First-principles data

According to r2SCAN+rVV10, Zn₃Cu₂Zr (P6/mmm) has a density of 8.00 g/cm³, an energy above competing phases of 3 meV/atom, a cohesive energy of 3.46 eV/atom and a states at Fermi level of 0.30 per eV per atom.
According to r2SCAN meta-GGA, β-Si₃N₄ has a density of 3.20 g/cm³, an energy above competing phases of -500 meV/atom and a cohesive energy of 6.02 eV/atom. Experiment gives it a density of 3.19 g/cm³ (β, x-ray diffraction). Experiment gives Si3N4 (hexagonal) a cohesive energy of 5.93 eV per atom (atomization energy from thermochemical data at 298 K).
At the r2SCAN meta-GGA level, Al₂Pt₂Y (P4/nmm) shows a density of 9.72 g/cm³, an energy above competing phases of 8 meV/atom and a states at Fermi level of 0.61 per eV per atom.
At the r2SCAN meta-GGA level, CsCl-type AlY shows a density of 4.12 g/cm³, an energy above competing phases of 41 meV/atom, a cohesive energy of 4.29 eV/atom and a states at Fermi level of 0.32 per eV per atom. In experiments on AlY (Cmcm), the density is 3.921 g/cm³ (X-ray density).
According to r2SCAN+rVV10, CuNd₃SiS₇ (P6₃) has a density of 4.85 g/cm³ and an energy above competing phases of -61 meV/atom. In the lab, it shows a density of 4.901 g/cm³ (hexagonal, X-ray density from lattice parameters).
According to r2SCAN meta-GGA, hexagonal Mn3Sn (P63/mmc) has a density of 7.13 g/cm³, an energy above competing phases of 17 meV/atom, a cohesive energy of 3.28 eV/atom and a states at Fermi level of 0.73 per eV per atom.
According to r2SCAN meta-GGA, double perovskite ScSr₂SbO₆ (P2₁/c) has a density of 5.58 g/cm³, an energy above competing phases of -94 meV/atom and a cohesive energy of 5.69 eV/atom. In experiments on ScSr2SbO6 (tetragonal), the density is 5.49 g/cm³.
According to r2SCAN+rVV10, HgAg₂Cl₅ (C2/c) has a density of 4.86 g/cm³, an energy above competing phases of 58 meV/atom and a cohesive energy of 2.36 eV/atom.